Simulation summary

amorphous InGaZnO4 of low density (5.24 g/cm³), Ga atom (bonded to 4 O; 2.33 Å from the defect) at interstitial H (charge -1; as a hydroxyl; nearest metals Ga at 2.3 Å, Zn at 2.6 Å, Ga at 2.7 Å, Ga at 3.0 Å and In at 3.6 Å) / LAK on r²SCAN geometries (remark: such values missed their lab check; a learned potential made the glass; metals trap two of the electrons, and in HSE06 such forms are almost never as stable as charge +1) / quadrupole coupling C_Q of ⁷¹Ga 15.0 MHz